With vdW-DF-cx, we obtain for ZrNbSi2 (Pmmm) a mean Fermi speed of 5.204 10⁵ m/s. Calculations on B2 CuPd (P = 12 GPa) with revPBE yield a mean Fermi speed of 3.917 10⁵ m/s.